amorphous InGaZnO₄, O atom (bonded to 3 Ga; 2.65 Å from the defect) at interstitial H (charge -1; as H on metal; nearest metals In at 1.9 Å, In at 2.2 Å, Ga at 2.6 Å, Ga at 2.6 Å and Zn at 2.8 Å) by DFT-r2SCAN (remark: such values missed their lab check; a learned potential made the glass; usually not the lowest form at this charge) => oxygen-17 quadrupolar coupling C_Q 5.97 MHz, asymmetry parameter of the nuclear quadrupole interaction 0.45
amorphous Ga-Zn-O with Ga:Zn = 1:1, O atom (bonded to 4 Zn; 3.89 Å from the defect) at interstitial H (charge -1; as a hydroxyl; nearest metals Ga at 2.4 Å, Ga at 2.5 Å, Zn at 2.5 Å, Ga at 2.7 Å and Ga at 2.9 Å) by DFT-r2SCAN (remark: such values missed their lab check; a learned potential made the glass; metals trap two of the electrons, and in HSE06 such forms are almost never as stable as charge +1; includes a lasting rearrangement of the glass; the sign means little, as η is near 1) => oxygen-17 quadrupolar coupling C_Q 1.58 MHz, asymmetry parameter of the nuclear quadrupole interaction 0.95
amorphous In-Ga-Zn oxide (In:Ga:Zn = 2:2:1), O atom (bonded to 3 In and 1 Ga; 3.91 Å from the defect) at interstitial H (charge +1; as a hydroxyl; nearest metals In at 2.3 Å, Ga at 2.6 Å, In at 2.6 Å, In at 2.7 Å and Ga at 2.9 Å) by DFT-r2SCAN (remark: such values missed their lab check; a learned potential made the glass) => oxygen-17 quadrupolar coupling C_Q -1.43 MHz, asymmetry parameter of the nuclear quadrupole interaction 0.84
amorphous indium gallium zinc oxide with an atomic ratio of In:Ga:Zn = 10:1:1, O atom (bonded to 3 In; 3.13 Å from the defect) at an O vacancy holding one H (charge +1; as H on metal; the missing O was bonded to 4 In; nearest metals In at 2.2 Å, In at 2.2 Å, In at 2.3 Å, In at 2.3 Å and In at 3.4 Å) by HSE06 on r²SCAN geometries (remark: such values missed their lab check; a learned potential made the glass) => oxygen-17 quadrupolar coupling C_Q 2.77 MHz
amorphous indium gallium zinc oxide with an atomic ratio of In:Ga:Zn = 2:1:1, O atom (bonded to 4 In; 2.90 Å from the defect) at an O vacancy holding one H (charge +1; as H on metal; the missing O was bonded to 2 In and 2 Zn; nearest metals Zn at 2.0 Å, In at 2.2 Å, In at 2.2 Å, Zn at 2.5 Å and Zn at 3.5 Å) by LAK on r²SCAN geometries (remark: such values missed their lab check; a learned potential made the glass) => oxygen-17 quadrupolar coupling C_Q 1.95 MHz
amorphous indium gallium zinc oxide with an atomic ratio of In:Ga:Zn = 2:3:1, O atom (bonded to 2 Ga and 1 Zn; to 2 Ga and 2 Zn without the defect; 3.21 Å from the defect) at an O vacancy (charge +2; the missing O was bonded to 1 In, 2 Ga and 1 Zn; nearest metals Ga at 1.9 Å, Ga at 2.2 Å, Zn at 2.3 Å, In at 2.7 Å and Ga at 3.0 Å) by LAK on r²SCAN geometries (remark: such values missed their lab check; a learned potential made the glass) => oxygen-17 quadrupolar coupling C_Q 5.83 MHz
amorphous indium gallium zinc oxide with an atomic ratio of In:Ga:Zn = 4:2:3, O atom (bonded to 3 In; 3.98 Å from the defect) at an O vacancy holding one H (charge +1; as H on metal; the missing O was bonded to 3 In; nearest metals In at 2.1 Å, In at 2.2 Å, In at 2.4 Å, In at 3.1 Å and In at 3.2 Å) by DFT-r2SCAN (remark: such values missed their lab check; a learned potential made the glass) => oxygen-17 quadrupolar coupling C_Q 4.52 MHz, asymmetry parameter of the nuclear quadrupole interaction 0.18
amorphous In-Zn-O with In:Zn = 2:1, O atom (bonded to 3 In; 3.71 Å from the defect) at interstitial H (charge +1; as a hydroxyl; nearest metals In at 2.6 Å, Zn at 2.6 Å, In at 2.7 Å, In at 3.1 Å and In at 3.2 Å) by HSE06 on r²SCAN geometries (remark: such values missed their lab check; a learned potential made the glass; includes a lasting rearrangement of the glass) => oxygen-17 quadrupolar coupling C_Q 5.11 MHz